DFT results

| compound | space group | theory | result |
|---|---|---|---|
| Sc4Zr | I4/m | r²SCAN | ħω_p (intraband, unscreened) 2.58 eV; lowest unscreened intraband plasma energy over electric-field directions 2.44 eV; lowest plasmon energy 7.53 eV; plasmonic FOM (−Re ε/Im ε) at 633 nm 0.22; solar-weighted absorptance of an optically thick sample 41 %; visible light transmittance of a 10 nm film 30 % |
| AuZn3 | P63/mmc | r²SCAN | ħω_p (intraband, unscreened) 8.62 eV; lowest plasmon energy 12.59 eV; plasmonic FOM (−Re ε/Im ε) at 633 nm 0.19; solar-weighted absorptance of an optically thick sample 23 %; visible light transmittance of a 10 nm film 12 %; hyperbolic bandwidth 0.00 eV |
| LaMg2Pd4Al | R-3m | r²SCAN | ħω_p (intraband, unscreened) 4.57 eV; lowest unscreened intraband plasma energy over electric-field directions 4.04 eV; plasmonic FOM (−Re ε/Im ε) at 633 nm 1.0; solar-weighted absorptance of an optically thick sample 31 %; visible light transmittance of a 10 nm film 39 %; hyperbolic bandwidth 0.00 eV |
| As3Se5Y8 | R-3m | r²SCAN | ħω_p (intraband, unscreened) 4.27 eV; lowest unscreened intraband plasma energy over electric-field directions 4.07 eV; lowest plasmon energy 1.93 eV; transparency window width above the plasmon energy 0.00 eV; solar-weighted absorptance of an optically thick sample 47 %; visible light transmittance of a 10 nm film 83 % |
| In5Rh2Y | Immm | r²SCAN | ħω_p (intraband, unscreened) 4.30 eV; lowest unscreened intraband plasma energy over electric-field directions 3.87 eV; lowest plasmon energy 12.72 eV; plasmonic FOM (−Re ε/Im ε) at 633 nm 0.03; solar-weighted absorptance of an optically thick sample 40 %; visible light transmittance of a 10 nm film 23 % |
| Pt2RhTi5 | P-4m2 | r²SCAN | ħω_p (intraband, unscreened) 3.46 eV; lowest unscreened intraband plasma energy over electric-field directions 2.69 eV; lowest plasmon energy 12.57 eV; solar-weighted absorptance of an optically thick sample 40 %; visible light transmittance of a 10 nm film 21 %; hyperbolic bandwidth 0.00 eV |
| Mg2ZnGa | P21/m | r²SCAN | ħω_p (intraband, unscreened) 7.00 eV; lowest unscreened intraband plasma energy over electric-field directions 4.89 eV; lowest plasmon energy 12.68 eV; plasmonic FOM (−Re ε/Im ε) at 633 nm 0.32; solar-weighted absorptance of an optically thick sample 26 %; visible light transmittance of a 10 nm film 10 % |
| Nb2SnTa | Ama2 | r²SCAN | ħω_p (intraband, unscreened) 3.43 eV; lowest unscreened intraband plasma energy over electric-field directions 3.30 eV; lowest plasmon energy 19.27 eV; solar-weighted absorptance of an optically thick sample 41 %; visible light transmittance of a 10 nm film 19 %; hyperbolic bandwidth 0.00 eV |
| AlBiC2Ti4 | P-6m2 | r²SCAN | ħω_p (intraband, unscreened) 4.07 eV; lowest unscreened intraband plasma energy over electric-field directions 1.83 eV; lowest plasmon energy 16.29 eV; plasmonic FOM (−Re ε/Im ε) at 633 nm 0.03; solar-weighted absorptance of an optically thick sample 44 %; visible light transmittance of a 10 nm film 30 % |
| P2PtS3Sc6 | C2/m | r²SCAN | ħω_p (intraband, unscreened) 2.84 eV; lowest unscreened intraband plasma energy over electric-field directions 2.07 eV; lowest plasmon energy 17.63 eV; solar-weighted absorptance of an optically thick sample 55 %; visible light transmittance of a 10 nm film 54 %; hyperbolic bandwidth 0.00 eV |
| Al11RhY | C2/m | r²SCAN | ħω_p (intraband, unscreened) 5.53 eV; lowest unscreened intraband plasma energy over electric-field directions 4.37 eV; lowest plasmon energy 15.98 eV; plasmonic FOM (−Re ε/Im ε) at 633 nm 0.71; solar-weighted absorptance of an optically thick sample 24 %; visible light transmittance of a 10 nm film 14 % |
| Ga3In | Fm-3m | r²SCAN | ħω_p (intraband, unscreened) 10.82 eV; lowest plasmon energy 12.71 eV; plasmonic FOM (−Re ε/Im ε) at 633 nm 4.1; solar-weighted absorptance of an optically thick sample 7 %; visible light transmittance of a 10 nm film 10 %; average interband contribution to Im(ε) in the 800–2500 nm range 67 |